Computed values

Formula & Symmetry & Theory & Phonon-limited resistivity at 300 K [μΩ cm] \\
\hline
antiperovskite Ti$_3$InC & Pm$\bar{3}$m & r2SCAN & 43 \\
Nb2 Se1 Te2 & P2$_1$/m & r2SCAN & 327 \\